SnSi3 (Fmm2)
functional: r²SCAN
Debye temperature derived from elastic moduli: 391.3 K

MgZn3Cd6In6 (P1)
functional: PET-OMat-S (machine-learned potential)
Debye temperature derived from elastic moduli: 126.4 K

Hf4Ti2SiGeO16 (Pmmm)
functional: MACE-MPA-0 (machine-learned potential)
Debye temperature derived from elastic moduli: 569.4 K

Pt8GeSi3 (Pm)
functional: PET-OMat-S (machine-learned potential)
Debye temperature derived from elastic moduli: 214.2 K

MgCdZn2O4 (P3m1)
functional: GGA-PBE
Debye temperature derived from elastic moduli: 369.9 K

Yb4S3O (Pm-3m)
functional: MACE-MPA-0 (machine-learned potential)
Debye temperature derived from elastic moduli: 247.8 K

Li2TaNbO6 (R3)
functional: PET-OMat-S (machine-learned potential)
Debye temperature derived from elastic moduli: 507.7 K

Ge3Si5 (Amm2)
functional: r²SCAN
Debye temperature derived from elastic moduli: 510.1 K